Calculated properties

Task: estimate the r²SCAN on HSE06 geometries result for the (Ga_Si + Ni_i) complex in diamond cubic silicon (Fd-3m) (charge 0, spin 1/2, about Cs symmetry, nucleus: Si with 4 Si at 2.34 to 2.46 Å and 1 Ni at 2.36 Å, 2.36 Å from the atom with the most spin, mean of 2 alike) (remark: the isotropic part lacks core polarization).
Answer: ²⁹Si isotropic hf coupling (A_xx + A_yy + A_zz)/3 11.7 MHz and anisotropic ²⁹Si hyperfine constant b (A∥ = a + 2b) 1.10 MHz